Simulation summary

## diamond-cubic Ge, vacancy–F defect pair ($\mathrm{V_{Ge}}$–$\mathrm{F_{i}}$), at the measured lattice, charge 0, spin 1/2, about Cs symmetry, nucleus: Ge with 3 Ge at 2.43 to 2.46 Å and 1 F at 2.80 Å, with the most spin
DD-PBE0 on HSE06 geometries results
remark: sensitive to the k-mesh; the isotropic part lacks core polarization
⁷³Ge isotropic HF parameter a: -167 MHz
uniaxial part (A∥ − A$_{iso}$)/2 of the Ge-73 hyperfine tensor: -20.1 MHz

## hexagonal La$_2$O$_3$, Ge–H defect pair ($\mathrm{Ge_{La}}$–$\mathrm{H_{i}}$), charge +1, spin 1/2, about Cs symmetry, nucleus: Ge with 4 O at 1.86 to 1.93 Å, part of the defect and with the most spin
PBEsol on HSE06 geometries results
remark: this charge is never the stable one; the isotropic part lacks core polarization
⁷³Ge isotropic HF parameter a: -544 MHz
uniaxial part (A∥ − A$_{iso}$)/2 of the Ge-73 hyperfine tensor: -9.66 MHz

## rutile GeO2 in P42/mnm, Al on Ge's site next to a vacancy of O, charge 0, spin 1/2, about C2v symmetry, nucleus: Ge with 6 O at 1.86 to 1.93 Å, 3.41 Å from the atom with the most spin
r2SCAN on HSE06 geometries results
remark: this charge is never the stable one; the isotropic part lacks core polarization
⁷³Ge isotropic HF parameter a: -41.6 MHz
uniaxial part (A∥ − A$_{iso}$)/2 of the Ge-73 hyperfine tensor: -1.51 MHz